B3LYP gives Cd2STe (P3m1) (+4.5% biaxial strain in the (0001) plane) a computed band gap of 1.36 eV.
GW (G0W0@PBE) predicts that WCaO4 (#88) has a computed band gap of 5.99 eV.
rev-vdW-DF2 predicts that CrLiO2 (#12) has a computed band gap of 1.18 eV.
TASK predicts that YSi2NbO8 (#119) has a computed band gap of 3.52 eV.
HSE06 hybrid DFT gives half-Heusler SnPdZr (under biaxial strain of +0.75% in the (111) plane) a computed band gap of 0.58 eV.
HSE03 predicts that ScY2AlO6 (R3) has a computed band gap of 5.99 eV.
HSE06@PBE gives GaAlN2 (Pm) (-1.2% biaxial strain in the (010) plane) a computed band gap of 4.39 eV.
GGA-PBE predicts that PtFe2Ru (#123) (remark: not the ground state) has a computed band gap of 0.00 eV.
GGA-PBEsol gives wurtzite AlN (P63mc) a computed band gap of 4.11 eV. Measurements on it find a band gap of 6.1 eV (direct).
GLLB-SC predicts that Cd5PbSe5Te (#8) has a computed band gap of 2.01 eV.
HSE06 hybrid DFT gives Zn4HgS3Se2 (#160) a computed band gap of 1.23 eV.
GGA-PBE predicts that Li8HfO6 (R-3) has a computed band gap of 5.50 eV.
HSE06 hybrid DFT gives SbB5N6 (#187) a computed band gap of 0.00 eV.
GGA-PBEsol gives Ga5AlN5P (P3m1) (+2.25% shear strain between [1-100] and [11-20]) a computed band gap of 0.00 eV.
PBE0 predicts that W2SSe3 (#164) (5% unlike-species pairs, P-3m1 ordering) has a computed band gap of 1.75 eV.
PBEsol+SOC predicts that ScP2S4I (#123) (under an applied pressure of 6 GPa) has a computed band gap of 0.00 eV.
HSE06 hybrid DFT gives Ge3Si5 (Pm) (remark: doubtful: the step to a band edge, which was taken from another method's bands, may not hold here) a computed band gap of 0.80 eV.
optB88-vdW predicts that In2GeSiO7 (#8) has a computed band gap of 2.57 eV.
GFN1-xTB (tight binding) gives W3TaS8 (#8) (under biaxial strain of +1% in the (100) plane) a computed band gap of 0.00 eV.
r2SCAN+rVV10 gives GeInSb3Te7 (P3m1) (on the lattice of GeBiSb3Te7) a computed band gap of 0.00 eV.
r2SCAN+rVV10 gives SnGeO2 (#36) a computed band gap of 1.76 eV.
AM05 predicts that BiOCl (#129) (using the YOCl cell parameters) has a computed band gap of 2.47 eV. Measurements on unstrained BiOCl (P4/nmm) find a band gap of 3.2 eV (indirect).
GGA-PBE gives BiReO4 (#63) a computed band gap of 0.00 eV.
DFT-LDA predicts that 4H-SiC (uniaxially strained by +2.4% along [1-100]) has a computed band gap of 2.00 eV. As measured, unstrained SiC (4H, P63mc) has a band gap of 3.26 eV (300 K).